| formula | symmetry | case | method | remark | result |
|---|---|---|---|---|---|
| La2(CN2)NCl | Cmmm | mobile holes (h⁺) | HSE06 + SOC | - | highest power factor over relaxation time (300 K) 7.5 ×10¹⁰ W/(m K² s); highest power factor over relaxation time (600 K) 15 ×10¹⁰ W/(m K² s); highest power factor over relaxation time (900 K) 19 ×10¹⁰ W/(m K² s) |
| Sc2Pt3Si2 (scandium platinum silicide) | Pbam | mobile holes (h⁺) | r²SCAN + SOC | The undoped crystal's own electrons and holes change the coefficient by 10 μV/K or more up to 10²¹ per cm³ at 300 K, up to 10²¹ at 600 K and up to 10²¹ at 900 K, and the second set's often at heavier doping and lower temperature too. Those values hang on the overlap, and on giving electrons and holes the same relaxation time. HSE06 gives these bands no gap | highest power factor over relaxation time (300 K) 0.63 ×10¹⁰ W/(m K² s); highest power factor over relaxation time (600 K) 1.1 ×10¹⁰ W/(m K² s); highest power factor over relaxation time (900 K) 0.82 ×10¹⁰ W/(m K² s) |
| Sc2O2Se | P6_3/mmc | mobile holes (h⁺) | r²SCAN + SOC | - | highest power factor over relaxation time (300 K) 5.0 ×10¹⁰ W/(m K² s); highest power factor over relaxation time (600 K) 16 ×10¹⁰ W/(m K² s); highest power factor over relaxation time (900 K) 31 ×10¹⁰ W/(m K² s) |
| Hg2ZnTe3 | Cc | holes | r²SCAN + SOC | The undoped crystal's own electrons and holes change the coefficient by 10 μV/K or more up to 10¹⁹ per cm³ at 300 K, up to 10¹⁹ at 600 K and up to 10²⁰ at 900 K, and the second set's often at heavier doping and lower temperature too. Those values, of which some even have their sign reversed, hang on the gap, and on giving electrons and holes the same relaxation time. r2SCAN usually makes a gap too narrow. HSE06 gives these bands a gap of 0.38 eV | highest power factor over relaxation time (300 K) 4.5 ×10¹⁰ W/(m K² s); highest power factor over relaxation time (600 K) 14 ×10¹⁰ W/(m K² s); highest power factor over relaxation time (900 K) 26 ×10¹⁰ W/(m K² s) |
| Cu3AuS2 (copper gold sulfide) | P1 | mobile holes (h⁺) | HSE06 + SOC | - | highest power factor over relaxation time (300 K) 3.7 ×10¹⁰ W/(m K² s); highest power factor over relaxation time (600 K) 11 ×10¹⁰ W/(m K² s); highest power factor over relaxation time (900 K) 25 ×10¹⁰ W/(m K² s) |
| PrAgSn | P63mc | holes | HSE06 hybrid DFT | - | highest power factor over relaxation time (300 K) 1.1 ×10¹⁰ W/(m K² s); highest power factor over relaxation time (600 K) 4.2 ×10¹⁰ W/(m K² s); highest power factor over relaxation time (900 K) 8.4 ×10¹⁰ W/(m K² s) |
| cubic Na3Bi | - | mobile holes (h⁺) | HSE06 + SOC | - | highest power factor over relaxation time (with a coefficient of at least 100 microvolt per K, 600 K) 21 ×10¹⁰ W/(m K² s) |
| ordered Zr0.5Ti0.5O2 | P1 | CB electrons | HSE06 + SOC | The electrons are so heavy that they may hop rather than move in bands, which the calculation assumes | highest power factor over relaxation time (300 K) 7.5 ×10¹⁰ W/(m K² s); highest power factor over relaxation time (600 K) 9.2 ×10¹⁰ W/(m K² s); highest power factor over relaxation time (900 K) 10 ×10¹⁰ W/(m K² s) |